Simulation summary

Formula & Space group & Case & Method & Calculated widest gap near the Fermi level [eV] & Calculated gap between filled and empty levels [eV] \\
\hline
In2Al5P4Sb3 & Cm & neutral P-on-Sb antisite (next to 3 Al and 1 In), 70-atom cell & PBEsol & 0.455 & 0.455 \\